Calculated properties

EAM (force field) run on Ni₆Co₅Pt (Pm) finished: bulk modulus = 183 GPa
r²SCAN run on Mg₄AlSn(101) slab (P4/mmm), thickness t = 7.7 Å finished: density of states within about 0.2 eV of the Fermi level = 0.229 states/eV per atom
MACE-MPA-0 (machine-learned potential) run on UIrGa₅ (P4/mmm), Al substitutional on Ga (12-fold site), site fraction 1/20 finished: substitution energy = 0.10 eV
HSE12+SOC run on TiNi₂Ga(110) slab (P4/mmm), thickness t = 4.3 Å finished: theoretical band gap = 0.00 eV